crystal	symmetry	theory	bulk modulus [GPa]
NaNbCl6	P21/c	r2SCAN+rVV10	14